Calculated properties

Co₃LiC (No. 221) by MS-PBEl => net spin moment 0.92 μ_B/atom
SrCaNi4F12 (C2/m) by DFT-PBEsol => net spin moment 0.44 μ_B/atom
NiTi₂F₉ (No. 164) by WC => net spin moment 0.19 μ_B/atom
Ti4CrN4 (I4/m), +3.6% biaxial strain in the (001) plane by DFT-PBEsol => net spin moment 0.14 μ_B/atom
Ti₂Sc₄N (No. 139) by WC => net spin moment 0.63 μ_B/atom
PdPtFe₄ (No. 216) by BEEF-vdW => net spin moment 1.70 μ_B/atom
BiCuCo (No. 216) by WC => net spin moment 0.40 μ_B/atom
Pb₂FeLiO₆ (No. 87) by DFT (LDA) => net spin moment 0.16 μ_B/atom
In₂Cr₂C (No. 194), in the unit cell of Mo₂In₂C by DFT (r2SCAN) => net spin moment 0.60 μ_B/atom
RhCoFe₆ (No. 115) by DFT-PBEsol (remark: doubtful) => net spin moment 2.18 μ_B/atom
FeMn₂As (No. 216), uniaxially strained by +1% along [111], zero transverse strain by DFT (r2SCAN) (remark: doubtful) => net spin moment 0.75 μ_B/atom
NiPt₄Fe₅ (No. 123) by DFT-PBEsol => net spin moment 1.61 μ_B/atom
Ni₂SiO₄ (No. 227), uniaxially strained by -1.5% along [111], zero transverse strain by MVS => net spin moment 0.57 μ_B/atom
CuCo₂Sr₂O₅ (No. 38) by optPBE-vdW => net spin moment 0.36 μ_B/atom
Pd2CoSn (F-43m) by DFT (r2SCAN) => net spin moment 0.49 μ_B/atom
CdMnTe2 (Cm), +2% biaxial strain in the (001) plane, other dimensions held by DFT (LDA) => net spin moment 0.00 μ_B/atom